Computed values

Cu2HgGeSe2Te2 [Fmm2, No. 42] / SevenNet-l3i5 (machine-learned potential) / E_form: -0.18 eV per atom
Mg6ZnHgSe6Te2 [Cm] / SCAN+rVV10 / E_form: -1.10 eV per atom